Simulation summary

cubic zinc(II) sulfide, under biaxial strain of +1.5% in the (001) plane; DFT-LDA (remark: doubtful); average in-plane stress (tensile positive) 1.282 GPa
zinc(II) selenide (ZnSe), under biaxial strain of +0.8% in the (001) plane; DFT (PBE) (remark: doubtful); average in-plane stress (tensile positive) 0.576 GPa